Simulation summary

Q: What does r2SCAN meta-GGA give for cleavage on the (10-10) plane of GaN (space group P63mc) (wurtzite structure, cut between atomic planes 1.84 Å apart, with Ga and N outermost on both sides)?
A: The rigid-body separation energy E_sep at a crack opening of 1.4 Å is 3.795 J/m^2, the rigid-body separation energy E_sep at a crack opening of 1.9 Å is 4.318 J/m^2, the rigid-body separation energy E_sep at a crack opening of 2.6 Å is 4.616 J/m^2, the rigid-body separation energy E_sep at a crack opening of 3.6 Å is 4.742 J/m^2 and the unrelaxed cleavage energy at full separation is 4.783 J/m^2.

Task: estimate the HISS result for H interstitial near the amorphous Al2O3/amorphous SiO2 interface (5.1 Å into the amorphous SiO2 from interface 1, bonded to 1 O at charge +1, bonded to 1 Si at charge -1) (remark: one site in one model; a metastable level in HSE06; its depth differs with its charge; the same calculation in HSE06 missed its lab check).
Answer: (+1/0) charge transition level above the VBM of amorphous Al2O3 5.72 eV and (0/-1) charge transition level above the VBM of amorphous Al2O3 3.19 eV

Q: What does r²SCAN+rVV10 give for single Na atom on freestanding 1T-SnS2 monolayer with one S vacancy in the top S layer (where it lands from above) (remark: this method missed its lab check)?
A: The height relative to the layer mid-plane (negative below) is 2.87 angstrom.

Q: What does r²SCAN+rVV10 give for the band of the bend of SiH bonded to three Si (4 modes per cell) at the reacting site before the step Si2H5* → SiH* + SiH4(g) (at two bonded surface atoms (Si-Si2H5 and Si-H)) on otherwise H-covered Si(110) (1.3 nm² cell) (remark: not checked against measurements; this method's intensities are noisy on Si and Ge, and weak ones by twofold or more)?
A: The out-of-plane IR intensity per cell is 3.5 km/mol.